Simulation summary

When the rutile polymorph of TiO₂ ((111) thin film with 25% of the strain needed to lattice-match RuO₂, C2/m structure, referred to ideal rutile axes a ≤ b) is calculated with r²SCAN+rVV10 (remark: this method missed its lab check; its symmetry isn't settled; r2SCAN+rVV10 missed a lab check of how strain shifts anatase's soft mode; undoped rutile TiO2 comes out much too soft), the polar soft-mode frequency ω_SM along a is 107 cm⁻¹, the polar soft-mode frequency ω_SM along b is 107 cm⁻¹, the soft-mode frequency (E ∥ c) is 80 cm⁻¹, the relative weight of the soft mode in the phonon part of the permittivity (E ∥ a) is 0.56, the soft-mode share of the b-axis lattice permittivity is 0.56 and the soft-mode share of the c-axis lattice permittivity is 0.29.